First-principles data

## trigonal Mg2Hf3 in P-3m1, no. 164
r2SCAN meta-GGA results
net magnetization: 0.0 μ_B/atom

## orthorhombic Cs2Ag2IBr3 in Pmma, no. 51
r2SCAN+rVV10 results
net magnetization: 0.0 μ_B/atom

## rhombohedral Lu3InSe6 in R-3, no. 148
r2SCAN+rVV10 results
net magnetization: 0.0 μ_B/atom

## monoclinic BaCdZnO3 in C2/m, no. 12
r2SCAN meta-GGA results
net magnetization: 0.0 μ_B/atom

## tetragonal YCo2B2 in I4/mmm, no. 139
DFT (PBE) results
net magnetization: 0.0 μ_B/atom

## tetragonal NdRuSi3 in I4mm, no. 107
r2SCAN meta-GGA results
remark: 4f moments left out
net magnetization: 0.0 μ_B/atom

## rhombohedral Sr2Ir3Ge in R-3m, no. 166
r2SCAN meta-GGA results
net magnetization: 0.0 μ_B/atom

## K2Li3InO4 in Ibam
r2SCAN meta-GGA results
net magnetization: 0.0 μ_B/atom

## AcGaSi in Pmma
r2SCAN meta-GGA results
net magnetization: 0.0 μ_B/atom

## orthorhombic Ba2OBr2 in Ibam, no. 72
r2SCAN meta-GGA results
net magnetization: 0.0 μ_B/atom

## tetragonal AcRhAlSi2 in I4mm, no. 107
r2SCAN meta-GGA results
net magnetization: 0.0 μ_B/atom

## cubic Ca6AlSbO2 in Fm-3m, no. 225
r2SCAN meta-GGA results
net magnetization: 0.0 μ_B/atom

## orthorhombic Ba2IrPt2 in Cmce, no. 64
r2SCAN meta-GGA results
remark: the magnetic order is undecided
net magnetization: 0.1 μ_B/atom

## tetragonal Pd2B in I4/mcm, no. 140
DFT (PBE) results
net magnetization: 0.0 μ_B/atom

## Y4Ni2CdSn in I4/mcm
BEEF-vdW results
net magnetization: 0.0 μ_B/atom

## trigonal Nb2CH2 in P-3m1, no. 164
r2SCAN meta-GGA results
net magnetization: 0.0 μ_B/atom

## BaCu2MnO6 in R-3
r2SCAN+U results
remark: the magnetic order is undecided
net magnetization: 0.1 μ_B/atom

## cubic Sc3Re in Fm-3m, no. 225
DFT (PBE) results
net magnetization: 0.0 μ_B/atom

## tetragonal BaIr2Ge2 in I4/mmm, no. 139
DFT (PBE) results
net magnetization: 0.0 μ_B/atom

## Cs2SnCl4 in Fmm2
r2SCAN+rVV10 results
net magnetization: 0.0 μ_B/atom

## trigonal Eu2OF2 in P-3m1, no. 164
r2SCAN meta-GGA results
remark: the magnetic order is undecided
net magnetization: 2.8 μ_B/atom

## cubic Sr2PtAu in Fm-3m, no. 225
r2SCAN meta-GGA results
net magnetization: 0.0 μ_B/atom

## Cu2Cd Laves phase in P63/mmc
r2SCAN meta-GGA results
net magnetization: 0.0 μ_B/atom

## trigonal LaYSiI in P3m1, no. 156
r2SCAN meta-GGA results
net magnetization: 0.0 μ_B/atom

## Ca2BiI in I41/amd
r2SCAN+rVV10 results
net magnetization: 0.0 μ_B/atom

## orthorhombic Gd2TeS2 in Immm, no. 71
r2SCAN+rVV10 results
net magnetization: 0.0 μ_B/atom

## orthorhombic DyNiGe2 in Immm, no. 71
r2SCAN meta-GGA results
remark: 4f moments left out
net magnetization: 0.0 μ_B/atom

## monoclinic ScOI in C2/m, no. 12
r2SCAN+D4 results
net magnetization: 0.0 μ_B/atom

## Be4P6N12S in Cm
r2SCAN meta-GGA results
net magnetization: 0.0 μ_B/atom

## trigonal W2SeS3 in P-3m1, no. 164
r2SCAN+rVV10 results
net magnetization: 0.0 μ_B/atom

## trigonal Pb5Sn2Te8 in P-3m1, no. 164
r2SCAN meta-GGA results
net magnetization: 0.0 μ_B/atom

## monoclinic AlWReO8 in Cm, no. 8
r2SCAN meta-GGA results
net magnetization: 0.0 μ_B/atom